Simulation summary

With ωB97M-V//ωB97X-D3(BJ), we obtain for the gas-phase DEA process e⁻ + Zn(OH) → Zn + OH⁻ (remark: not checked against measurements) a reaction threshold energy from thermochemistry at 0 K of 0.04 eV.
With B2GP-PLYP-D3(BJ)//ωB97X-D3(BJ), we obtain for the gas-phase dissociative ionization e⁻ + Nb(NtBu)(NEt2)3 → Nb(NEt2)3 + NtBu⁺ (rearranged) + 2 e⁻ (remark: not checked against measurements) a reaction threshold energy from thermochemistry at 0 K of 12.14 eV.
Calculations on the gas-phase ion-pair formation e⁻ + InMe2(NMe2) → InMe(NMe2)⁺ + CH3⁻ + e⁻ with ωB97M-V//ωB97X-D3(BJ) (remark: not checked against measurements) yield a reaction threshold energy from thermochemistry at 0 K of 8.83 eV.
Calculations on the gas-phase DEA reaction SbOCl3 + e⁻ → SbOCl2 + Cl⁻ with PBE0-D3(BJ)//ωB97X-D3(BJ) (remark: not checked against measurements) yield a reaction threshold energy from thermochemistry at 0 K of -0.94 eV.